First-principles data

HSE06 run on hexagonal Mg4Ir2GeSi in #187, Bi-on-Ge substitution, 1 out of 4 finished: density of states within about 0.4 eV of the Fermi level = 0.188 states/eV per atom